Calculations on a slab cut parallel to the (111) plane of InSc3 (with a thickness of about 8 Å) with DFT (PBE) yield an electronic density of states near the Fermi level (within about 0.2 eV) of 1.634 states/eV per atom.